DFT results

* (2×2) phase of fcc-site O on Ir(111) at 1/4 ML coverage, surface Ir atom (bonded to O and 9 Ir, and to Cl of the adsorbate; 1.0 Å below the adsorbate-free surface's top heavy atom) beside reacted MoCl5 (split into Cl4Mo (on Ir and O) and Cl (on Ir)), adsorption density 0.98 nm⁻²: r2SCAN ΔSCF on r2SCAN+rVV10 geometries (remark: its lab check passed, but had no case like this; other products may be lower) Ir 4f7/2 binding energy (referenced to the Fermi level, calibrated to one measured line) 60.91 eV, ΔBE(Ir 4f7/2) vs. the substrate peak 0.11 eV, Ir 4f7/2 XPS shift due to initial-state effects, measured from the substrate's own peak 0.03 eV, Ir 4f7/2 final-state shift vs. the substrate line 0.08 eV